First-principles data

compound & system & functional & remark & initial-state contribution to the O 1s binding energy shift from the average over O atoms in the defect-free film [eV] & defect-induced initial-state shift in the O 1s binding energy of the same atom [eV] \\
\hline
InGaZnO4 (amorphous) & O atom (bonded to 1 In, 1 Ga and 1 Zn; 2.46 Å from the defect) at an O vacancy holding one H (charge -1; as H on metal; the missing O was bonded to 2 In, 1 Ga and 1 Zn; nearest metals Zn at 1.6 Å, Ga at 2.2 Å, In at 2.4 Å, Ga at 3.1 Å and In at 3.3 Å) & r2SCAN meta-GGA & not checked against measurements; a learned potential made the glass; metals trap two of the electrons, and in HSE06 such forms are almost never as stable as charge +1; without the cell's charged background, about 0.2 eV higher per unit of positive charge; with the core hole its sign may differ & -0.46 & 0.15 \\